Within r2SCAN+D3(BJ), Bi3SbS2Se2Te2 (Cm) is found to have an enthalpy of mixing ΔH_mix from the C2/m end members Sb2SSeTe and Bi2SSeTe of -3.108 meV per atom.